Calculated properties

According to r2SCAN, Sc3NiGa3 in C2/m has a bare plasma frequency ω_pl of 2.82 eV, an rms electron group velocity at E_F of 3.36 ×10⁵ m/s, a ρ_0λ product of 22.6 ×10⁻¹⁶ Ω m², a lowest plasma frequency ω_p of 1.76 eV, a maximum plasma energy ħω_p of 3.93 eV and a product of resistivity and electron mean free path along the most favourable axis of 12.1 ×10⁻¹⁶ Ω m².

At the r²SCAN+rVV10 level, rhombohedral Sr2ZnAl in R3m shows a shear modulus μ of 12.2 GPa, a tensile modulus of 30.8 GPa, a Poisson's ratio of 0.26, a mass density of 3.16 g/cm^3, a hydrostatic bulk modulus of 20.1 GPa and a universal anisotropy index (5G_V/G_R + K_V/K_R − 6) of 2.3.

According to r²SCAN+U, La2CoSnO6 in C2/m has a shear modulus μ of 56.3 GPa, a tensile modulus of 150 GPa, a Poisson's ratio of 0.33, a mass density of 6.99 g/cm^3, a hydrostatic bulk modulus of 147 GPa and a universal anisotropy index (5G_V/G_R + K_V/K_R − 6) of 0.41.

At the r2SCAN level, cubic Li2AuGe in F-43m shows a Bader volume averaged over Li sites of 3.5 Å^3, a Bader volume averaged over Au sites of 29.3 Å^3 and a Bader volume averaged over Ge sites of 22.7 Å^3.

At the r2SCAN level, orthorhombic Ti2MoGa3 in Cmmm shows a bare plasma frequency ω_pl of 2.52 eV, an rms electron group velocity at E_F of 3.52 ×10⁵ m/s, a ρ_0λ product of 29.6 ×10⁻¹⁶ Ω m², a lowest plasma frequency ω_p of 2.39 eV, a maximum plasma energy ħω_p of 2.72 eV and a product of resistivity and electron mean free path along the most favourable axis of 25.1 ×10⁻¹⁶ Ω m².

At the r2SCAN level, HP-RbB3O5 shows a Bader volume averaged over Rb sites of 24.2 Å^3, a Bader volume averaged over B sites of 1.3 Å^3 and a Bader volume averaged over O sites of 13.9 Å^3.

At the r2SCAN level, orthorhombic Y2MgPt2 in Immm shows a formation energy of -1.09 eV/atom.

According to r2SCAN, monoclinic Ba2Ca(BO3)2 in C2/m has a B_0 of 86 GPa.